DFT results

formula; space group; functional; result; observed
monoclinic BiEuRa₂O₆; C2/m, #12; HSE06 hybrid DFT; theoretical least direct gap 3.23 eV; -
tetragonal AgPt₃; P4/mmm, #123; r2SCAN meta-GGA; "nearest neighbours (Ag–Ag) 2.77 Å; nearest neighbours (Pt–Pt) 2.77 Å"; -
hexagonal GaZn₃YBaO₇; P6₃mc, #186; r2SCAN meta-GGA; "mean Bader basin volume (Ba) 25.3 Å³; mean Bader basin volume (Y) 12.4 Å³; mean Bader basin volume (Zn) 10.6 Å³; mean Bader basin volume (Ga) 8.7 Å³; mean Bader basin volume (O) 14.4 Å³"; -
CaCd2P2; P-3m1; r2SCAN meta-GGA; "energy above hull 0.0 meV/atom; cohesive energy 2.92 eV/atom; density 4.84 g/cm³"; density 4.87 g/cm³ (CaAl2Si2 type, X-ray density, X-ray diffraction)